Calculations on the (001) surface of K2NiF4-type CrSr$_{2}$O$_{4}$ (6.4 Å thick film) with r2SCAN yield a density of states N(E) averaged over approximately E$_{F}$ ± 0.2 eV of 0.490 states/eV per atom, a spin polarisation in the vicinity of the Fermi level of 100 % and a largest local spin magnetic moment μ$_{spin}$ of 1.988 Bohr magnetons.
With optB88-vdW, we obtain for a free-standing 2D crystal of HfTe$_{2}$ [P-3m1] (3L) a density of states N(E) averaged over approximately E$_{F}$ ± 0.2 eV of 0.270 states/eV per atom.
With PBE, we obtain for the (001) surface of NiFe$_{2}$O$_{3}$ [I4/mmm] (6.5 Å thick film) (remark: doubtful) a density of states N(E) averaged over approximately E$_{F}$ ± 0.2 eV of 0.853 states/eV per atom.
Calculations on the (10-10) surface of NiAs-type CrSb [P63/mmc] (13.5 Å film) with LDA (remark: doubtful) yield a density of states N(E) averaged over approximately E$_{F}$ ± 0.2 eV of 0.738 states/eV per atom.
With LDA, we obtain for AgTi$_{2}$ [I4/mmm] a density of states N(E) averaged over approximately E$_{F}$ ± 0.2 eV of 0.740 states/eV per atom and a mean carrier speed at the Fermi energy of 3.294 10⁵ m/s.
With MS2, we obtain for the (001) surface of Al$_{2}$Ga [C2/c] (11.5 Å thick film) (remark: doubtful) a density of states N(E) averaged over approximately E$_{F}$ ± 0.2 eV of 0.552 states/eV per atom.
With r2SCAN, we obtain for the (100) surface of ZrHf$_{3}$N$_{4}$ [Imm2] (4.8 Å thick film) a density of states N(E) averaged over approximately E$_{F}$ ± 0.2 eV of 0.618 states/eV per atom.
With LDA, we obtain for a thin (10-10)-oriented layer of MnSb (≈10 Å thick, Sb → As substitution at the outermost Sb sites) a density of states N(E) averaged over approximately E$_{F}$ ± 0.2 eV of 0.758 states/eV per atom, a spin polarisation in the vicinity of the Fermi level of -6.79 % and a largest local spin magnetic moment μ$_{spin}$ of 3.267 Bohr magnetons.
With r2SCAN, we obtain for the (11-20) surface of Co$_{5}$Fe [P-6m2] (7.4 Å thick film) a density of states N(E) averaged over approximately E$_{F}$ ± 0.2 eV of 0.719 states/eV per atom, a spin polarisation in the vicinity of the Fermi level of -64.43 % and a largest local spin magnetic moment μ$_{spin}$ of 3.064 Bohr magnetons.
With PBE, we obtain for the (100) surface of HgTe [I-4m2] (5.9 Å thick film) a density of states N(E) averaged over approximately E$_{F}$ ± 0.2 eV of 0.389 states/eV per atom.
With AM05, we obtain for the (110) surface of L10-ordered GaMn (5.8 Å thick film) a density of states N(E) averaged over approximately E$_{F}$ ± 0.2 eV of 0.889 states/eV per atom, a spin polarisation in the vicinity of the Fermi level of -29.30 % and a largest local spin magnetic moment μ$_{spin}$ of 3.312 Bohr magnetons.
With PBE, we obtain for the (010) surface of NiGe [Pmmn] (10.1 Å thick film) a density of states N(E) averaged over approximately E$_{F}$ ± 0.2 eV of 0.410 states/eV per atom.
Calculations on FeSb2 [Pnnm] with PBEsol yield a density of states N(E) averaged over approximately E$_{F}$ ± 0.2 eV of 0.502 states/eV per atom.
With LDA, we obtain for the (110) surface of W (11.3 Å thick film) a density of states N(E) averaged over approximately E$_{F}$ ± 0.2 eV of 0.736 states/eV per atom.
With PBE, we obtain for the (110) surface of ZrHfC$_{2}$ [P4/mmm] (4.6 Å thick film) (remark: doubtful) a density of states N(E) averaged over approximately E$_{F}$ ± 0.2 eV of 0.068 states/eV per atom.
With MS2, we obtain for Cu3Au-type Au$_{3}$Li (remark: doubtful) a density of states N(E) averaged over approximately E$_{F}$ ± 0.2 eV of 0.238 states/eV per atom.
Calculations on the (010) surface of SnIn [C2/m] (6.6 Å thick film) with optB88-vdW (remark: doubtful: the k-mesh, or the interpolation on it, may be too coarse) yield a density of states N(E) averaged over approximately E$_{F}$ ± 0.2 eV of 0.471 states/eV per atom.
With r2SCAN, we obtain for GeTe [P6$_{3}$/mmc] (remark: doubtful) a density of states N(E) averaged over approximately E$_{F}$ ± 0.2 eV of 0.127 states/eV per atom.
With LDA, we obtain for a free-standing 2D crystal of orthorhombic WTe$_{2}$ (layer count 1) a density of states N(E) averaged over approximately E$_{F}$ ± 0.2 eV of 0.179 states/eV per atom.
Calculations on the (110) surface of B2 AlRu [Pm-3m] (8.4 Å thick film) with revPBE yield a density of states N(E) averaged over approximately E$_{F}$ ± 0.2 eV of 0.840 states/eV per atom.
With SCAN, we obtain for Co2HfSi2 [I4/mmm] a density of states N(E) averaged over approximately E$_{F}$ ± 0.2 eV of 0.389 states/eV per atom.
Calculations on the (110) surface of AlCuRhNi [Pmm2] (6.4 Å thick film) with PBE yield a density of states N(E) averaged over approximately E$_{F}$ ± 0.2 eV of 0.870 states/eV per atom.
With PBE, we obtain for the (100) surface of IrRu$_{2}$ [Immm] (8.1 Å thick film) a density of states N(E) averaged over approximately E$_{F}$ ± 0.2 eV of 1.427 states/eV per atom.
Calculations on the (111) surface of CaF2-type NiSi$_{2}$ (9.3 Å thick film) with LDA yield a density of states N(E) averaged over approximately E$_{F}$ ± 0.2 eV of 0.354 states/eV per atom.